Computed values

U$_3$Ni$_{20}$B$_6$ (Fm$\bar{3}$m) by r2SCAN → calculated electronic band gap 0.0 eV
AgAuBr$_2$ (C2/m) by HSE06 → calculated electronic band gap 2.5 eV
FeWO$_4$ (F$\bar{4}$3m) by PBE → calculated electronic band gap 0.0 eV
BaGeF$_4$ (C2/m) by HSE06 → calculated electronic band gap 5.5 eV